{"formula": "tetragonal ordered Sc₀.₂Al₀.₈N", "sg": "I4̄m2", "case": "uniaxial ε_[100] = -2.25%, ε_⊥ = 0", "xc": "DFT-PBEsol", "E_strain [meV atom⁻¹]": 6.735, "stress along the uniaxial loading direction (positive for tension) [GPa]": -8.527}